DFT results

We ran B3LYP-D4/C-PCM on the second intermediate in the aqueous cleavage of the Si-N bond of Si(OH)2F-NHSiH3 (a cluster model of silicon nitride) by acid hydrolysis with H3O⁺ (3 further explicit waters, etchant at 1 mol/L, associative path; at this point: adduct) and found that its interatomic distance r(Si-N) for the bond to the departing group is 1.971 angstrom.
We ran ωB97X-D3(BJ) on the gas-phase reaction MoOF4 + Si(NH2)(OSiH3)3 → Mo(OSi(OSiH3)3)(NH2)F4 (second reactant: a molecular model of an amino group on oxide; surface modeled: silicon oxynitride) and found that its silicon–nitrogen distance across the broken bond in the product is 3.51 angstrom, its BO_Mayer(Si–N) of the broken bond in the product is 0.00, its product Mo-N bond length (bond formed by the reaction) is 1.91 angstrom, its Mayer bond order of the new Mo-N bond in the product is 1.38, its product Si-O bond length (bond formed by the reaction) is 1.68 angstrom and its Mayer bond order of the new Si-O bond in the product is 0.95.